Computed values

r2SCAN gives K2BiSbS2Se2 in Cm (remark: doubtful: it includes the strain energy of another functional's geometry) a mixing enthalpy with respect to Cm KBiSSe and Cm KSbSSe of 2.417 meV per atom.